Calculated properties

| formula | symmetry | case | theory | remark | result |
|---|---|---|---|---|---|
| zinc-blende AlP | F-43m | Ta on Al's site, charge +2, no free-carrier scattering, 1e20 defects/cm³ | PBEsol (partly with r²SCAN force constants) + T-matrix and Boltzmann transport | the same calculation in r2SCAN missed its lab check on dopants that give free carriers; the defect's scattering is probably a little low; from a small supercell, whose images affect the defect strongly | phonon thermal conductivity at 200 K 36.0 W/(m·K); phonon thermal conductivity at 400 K 22.4 W/(m·K); phonon thermal conductivity at 600 K 16.5 W/(m·K) |
| MgO | Fm-3m, no. 225 | palladium at the magnesium position (Pd_Mg), M_tot = 0 μ_B at q = +2, M_tot = 1 μ_B at q = +1 | DD-r²SCAN | the carrier changes its orbital on the way; such barriers missed their lab check, and real ones can be far lower | Eb,p (classical, CC diagram, q = +1 before capture) 0.19 eV; hole capture barrier from Marcus theory (initial charge state +1) 0.13 eV |
| SiH2I2* → SiHI2* + H* on I-precovered, Si-terminated NbSi2(10-12) (5.2 I/nm²) | - | slab cell with a surface area of 1.53 nm² | harmonic transition-state theory on optB88-vdW//rev-vdW-DF2 | the same calculation in rev-vdW-DF2 missed its lab check on clean surfaces' barriers; the surface itself rearranges; any barrier to entering the layer is left out | common logarithm of the reaction probability per surface collision from the gas phase at 300 °C, layer blocking not included -4.1 |
| the aqueous cleavage of the Si-N bond of Si(NH2)2-NH in the ring Si(NH2)2NH(SiH2NH)3 (a cluster model of silicon nitride) by acid hydrolysis with H3O⁺ | - | 3 further explicit waters, etchant at 1 mol/L, associative path | PBE0-D3(BJ)/SMD//B3LYP-D4 | this method missed its lab check | Gibbs free energy of the reactant complex relative to the separated reactants at 25 °C -24.5 kJ/mol; Gibbs free energy change at 25 °C from the separated reactants to transition state 1 (Si-O bond-forming step) 0.7 kJ/mol; Gibbs free energy at 25 °C of adduct intermediate Int1 referenced to the infinitely separated reactants -14.5 kJ/mol; ΔG‡(TS2, H transfer) measured from the separated reactants at 25 °C -14.8 kJ/mol; second-intermediate free energy referenced to the free reactants (adduct, 25 °C) -14.8 kJ/mol; ΔG(TS3, 2 H transfers) vs. separated reactants at 25 °C 1.0 kJ/mol |